Ru(0001) (clean surface), methoxo(methyl)bis(methylcyclopentadienyl)hafnium adsorbed on a full inhibitor layer of butylphosphonic acid (bound by BuPO3H2 → PC4H10O3* + ½ H2; 5.7 per nm²), 1.57 nm² cell | r2SCAN+rVV10 (remark: the reference layer relaxed to a lower form) | smallest adsorbate–inhibitor H–H separation 2.19 Å | h(Hf) of the precursor above the uppermost heavy atom of the unperturbed layer 2.9 Å | net charge of the adsorbed molecule by Bader charge analysis 0.00 e
Si, iron interstitial defect (Feᵢ), charge +1, spin 3/2, about C3v symmetry, nucleus: Si with 4 Si at 2.35 to 2.42 Å and 1 Fe at 2.43 Å, 2.43 Å from the atom with the most spin, mean of 3 alike | DD-PBE0 on HSE06 geometries | spin-up minus spin-down electron count in the atom's Voronoi cell 0.053 electrons
CH₃C(CH)CH₂* dissociation to CH₃C(CH)CH* + H* at the (321) surface of molybdenum | r2SCAN+rVV10//rev-vdW-DF2 (remark: not checked against measurements) | reaction energy with each species adsorbed separately -0.79 eV
an isolated pair of neutral Ba and Pb atoms, lowest electronic state found, spin-unrestricted | scalar-relativistic r2SCAN | spin-squared expectation value ⟨S²⟩ at 0.9 Å 6.01 | spin-squared expectation value ⟨S²⟩ at 1 Å 0.00 | spin-squared expectation value ⟨S²⟩ at 1.1 Å 0.00 | spin-squared expectation value ⟨S²⟩ at 1.2 Å 0.00 | spin-squared expectation value ⟨S²⟩ at 1.3 Å 0.00 | spin-squared expectation value ⟨S²⟩ at 1.4 Å 0.00
a-InGaZnO (In:Ga:Zn = 4:2:3), Zn atom (bonded to 4 O at 1.92 to 2.18 Å), defect-free, quenched sample 1 | DFT (r2SCAN) (remark: such values missed their lab check; a learned potential made the glass) | electric quadrupole interaction constant C_Q(⁶⁷Zn) -24.5 MHz | EFG asymmetry parameter η 0.74
polar orthorhombic (Pca21) ZrO2, (001) film at +3% biaxial strain | G0W0@r2SCAN on r2SCAN+rVV10 geometries (remark: not checked against measurements) | calculated electronic band gap 5.76 eV
ZnSe, antimony incorporated on the zinc sublattice (Sb_Zn) | DD-RSH-CAM (remark: a charge may not be stable) | ε(3+/2+) − Ev 0.29 eV | Ec − ε(3+/2+) 2.79 eV
corundum (Al₂O₃), sulfur incorporated on the oxygen sublattice (S_O), net spin 1 μB at charge +5 and 0 μB at charge +4 | DFT (r2SCAN) (remark: it has rearranged away from the named sites; an unsure charge correction; such energies were too low in their lab check) | Eem^vert (e⁻ capture, initial q = +5) 5.37 eV | vertical absorption energy for exciting a valence band electron to the defect at charge +5 1.78 eV
Ag [#225], self-supporting film (orientation (100), thickness 3.08 nm), 15 atomic layers, 300 K, current along [011] | PBEsol + non-self-consistent spin-orbit coupling on rescaled r2SCAN geometries (remark: not checked against measurements) | Sharvin conductance per unit width with EF shifted by -0.2 eV 34.9 G₀/nm | Sharvin conductance per unit width with EF shifted by -0.1 eV 35.3 G₀/nm | Sharvin conductance per unit width with EF shifted by +0.1 eV 35.9 G₀/nm | Sharvin conductance per unit width with EF shifted by +0.2 eV 36.4 G₀/nm
stack of MoS2, MoS2 and WS2 (bottom to top) in AbA CaC BcB stacking, sites lettered from the bottom, anions in capitals, strained to a common lattice | DFT (LDA) (remark: not checked against measurements; the LDA lacks long-range dispersion) | per-interface interlayer cohesive energy 12.63 meV/Å²
gaseous GeH2(NMe3), name: dihydrido(trimethylamine)germanium | ωB97M-V without VV10//ωB97X-D3(BJ) | permanent electric dipole moment 4.64 D
romarchite (SnO), hydrogen–hydrogen complex (Hᵢ–Hᵢ), charge +2, atom: O with 1 H at 0.99 Å, 3 Sn at 2.21 to 2.72 Å and 1 O at 2.72 Å, 1.0 Å from the defect | HSE06 ΔSCF on r2SCAN geometries (remark: such values missed their lab check) | O 1s core-level shift relative to the perfect crystal 1.89 eV
As2Se3 [C2/m], interstitial O | r2SCAN+rVV10 | oxygen Bader net charge at a total defect charge of 0 -1.09 e | oxygen Bader net charge at a total defect charge of -2 -1.19 e
AlN [#186], ordered alloy formed by replacing 1 out of every 8 Al atoms with B, wurtzite structure, neutral Al7BN8 cell of symmetry P3m1, in shear on (10-10) along [-12-10], other stresses relaxed | RPBE | τ_true at shear strain γ = 12.5% 13.6 GPa
the first transition state in the aqueous cleavage of the Si-Si bond of SiH(OH)2-SiH3 (a cluster model of silicon) by HF, 3 further explicit waters, etchant at 1 mol/L, associative path; at this point: Si-F forms and H transfer | ωB97M-V/SMD//B3LYP-D4 | Si–Si(leaving group) Wiberg bond index 0.93 | net atomic charge of the silicon centre from intrinsic atomic orbitals 1.24 e | net atomic charge of the leaving Si from IAO population analysis 0.31 e | Si-F Wiberg bond order (forming bond) 0.20
gaseous Ga2(C6H14N3)2(Et)4, from the crystal with space group P-1, 1 formula unit per primitive cell | rev-vdW-DF2 | dipole moment magnitude 0.00 D | average Ga–C bond length 2.025 Å | average Ga–N bond length 2.152 Å
a free-standing (001) film of 6 cation layers cut from brookite (Pbca) TiO2, indexed on a 9.2 × 5.4 × 5.1 Å cell, in-plane lattice relaxed, with areas as cut, bare | PBEsol on r2SCAN+rVV10 geometries (remark: not checked against measurements) | specific surface energy (mean of both faces) 1.02 J/m^2 | magnitude of the vacuum-level offset between the two faces 0.00 eV
pair of neutral Si and Cr atoms in vacuum, lowest electronic state found, relative to the separate atoms | scalar-relativistic r2SCAN (remark: not checked against measurements) | interatomic potential at 1 Å 63.49 eV | interatomic potential at 1.1 Å 39.53 eV | interatomic potential at 1.2 Å 24.58 eV | interatomic potential at 1.3 Å 15.31 eV | interatomic potential at 1.4 Å 9.401 eV | interatomic potential at 1.5 Å 5.516 eV
GaMe3 adsorbed on Ge(100)-(2×1), with one Cl on each dimer atom, coverage 0.78 per nm², intact | RPBE-D3//r2SCAN+rVV10 (remark: not checked against measurements; at best metastable, as a reacted form is lower in r2SCAN+rVV10) | electronic adsorption energy ΔE_ads, exothermic negative -0.30 eV
HCl adsorbed on Al/Ni-terminated NiAl(110) | r2SCAN+rVV10//rev-vdW-DF2 (remark: the same calculation in rev-vdW-DF2 missed its lab check) | adsorbate binding energy (negative = attractive) -0.24 eV
C₂HF₃O₂ dissolved in water, singlet, protonated at carboxyl O; ligand, in any protonation state: trifluoroacetate | ωB97M-V/SMD//B3LYP-D4 with 12 explicit outer waters (remark: a species often fell apart among outer waters) | Σq_IAO(outer H2O) 0.13 e
surface reaction IrF₆(ads) + BH₂(ads) → IrF₅(ads) + BH₂F(ads) on Ir(211) | optB88-vdW//rev-vdW-DF2 (remark: the same calculation in rev-vdW-DF2 missed its lab check; DFT didn't follow the whole path; further bonds break past the saddle) | activation energy relative to the separately adsorbed reactants 0.40 eV
pair of neutral V and Mn atoms in vacuum, lowest electronic state found | scalar-relativistic r2SCAN | HOMO energy at 0.5 Å -3.96 eV | HOMO energy at 0.6 Å -4.05 eV | HOMO energy at 0.7 Å -4.28 eV | HOMO energy at 0.8 Å -4.11 eV | HOMO energy at 0.9 Å -4.00 eV | HOMO energy at 1 Å -3.95 eV
V_Si near the Si₃N₄/Si(001) interface, 3.8 Å into the Si from interface 1 | HISS (remark: one site in one model; the defect moves or rebonds away from this site; includes a wider rearrangement of the stack; the same calculation in HSE06 missed its lab check) | thermodynamic charge-state transition energy (+2/0) from the top of the silicon valence band 0.25 eV
1L-SnTe in the SnS-type phase, at -2% strain along the armchair axis with the other axis held, uniform polarization reversal at fixed lattice | r2SCAN+rVV10 (remark: not checked against measurements) | energy barrier ΔE for ferroelectric switching 0.90 meV per 4-atom cell
the gas-phase dissociation AlCl3(NMe3) → AlCl3 + NMe3 | PBE0-D3(BJ)//ωB97X-D3(BJ) (remark: not checked against measurements) | energy required to break the bond at T = 0 K 1.87 eV
α-cristobalite SiO₂ (101) with silanol number αOH = 4.9 nm⁻² (single silanols), C atom (in C7H11NZr; bonded to H, 2 C and Zr; one of 5 alike) of the adsorbed product of the step O-Zr(C5H5)(NMe2)2* + H → O-Zr(C5H5)(NMe2)* + HNMe2 (earlier: ZrCp(NMe2)3 binds at O-H and loses NMe2 as HNMe2), coverage 0.61 per nm² | r2SCAN on r2SCAN+rVV10 geometries (remark: the product may have lower forms) | Bader charge on C in the ground state -0.18 e | Bader charge of C with the core hole (hole charge included) -1.27 e | increase in the adsorbate's Bader electron population with the core hole (an overestimate of the charge transfer) 0.14 | difference between the highest and lowest initial-state C 1s shifts of like atoms 0.17 eV
Si dangling bond (backed by three O) near the interface of nitrided SiO2 on Si0.75Ge0.25(110) strained to Si, 6.1 Å into the amorphous SiO2 from interface 1, total charge 0, reaction: Si• + H2 → Si-H + H | HISS (remark: one path at one site in one model; the same calculation in HSE06 missed its lab check) | ΔE‡ (forward) 0.47 eV | energy of the transition state relative to the final state 0.21 eV | energy change of the reaction (products minus reactants) 0.25 eV
rutile-type TiO₂ with 2 substitutional Al on the Ti sublattice and 1 vacancy on the O sublattice per 16-formula-unit cell, lowest arrangement found, (110) film strained 50% of the way to the lattice of RuO2, space group Cm, the ideal rutile cell's axes a ≤ b | DFT (LDA) (remark: the same calculation in r2SCAN+rVV10 missed its lab check; the rutile cell can't hold a distortion that may lower it; for one orientation of the dopants; the cell is polar, so this may be a frozen ferroelectric's response; r2SCAN+rVV10 missed a lab check of how strain shifts anatase's soft mode; undoped rutile TiO2 comes out much too soft) | soft phonon frequency for polarization along a 87 cm⁻¹ | frequency of the soft mode polarized along b 87 cm⁻¹ | frequency of the soft mode polarized along c 87 cm⁻¹ | proportion of the ionic dielectric response along a arising from the soft phonon 0.26 | fraction of the b-axis ionic permittivity due to the soft mode 0.26 | fraction of the c-axis ionic permittivity due to the soft mode 0.10
TiSi [#62], Ti_Si-V_Si pair | DFT (r2SCAN) (remark: not checked against measurements; a lower path may exist; uses lower magnetic states in which it wasn't relaxed) | ΔVm along a 9.7 Å³ | effective attempt frequency ν* from the Vineyard formula, a direction 6.4 THz | absolute value of the saddle-point imaginary phonon frequency for diffusion along a 3.2 THz
solid Fe(C7H7O)2 (C7H7O has SMILES CC([O-])=C1C=CC=C1), molecular crystal, space group P21/c, 4 formula units per primitive cell | rev-vdW-DF2 (remark: this method missed its lab check on differences between like compounds; probably too high, as the crystal has no thermal expansion or disorder) | Δ_subS at 298 K and 1 bar 231 J/(mol K)
the aqueous conversion of [Ni(C7H4O3)(H2O)4] (octahedral, triplet, ligand bound by 1 carboxyl O and 1 phenolic O) to [Ni(C7H4O3)(H2O)3] (square pyramidal, triplet, ligand bound by 1 carboxyl O and 1 phenolic O), balanced by liquid water; ligand, in any protonation state: salicylate | PBE0-D3(BJ)/SMD//B3LYP-D4 with no outer waters (remark: not checked against measurements) | ΔG°(25 °C) 12.8 kJ mol⁻¹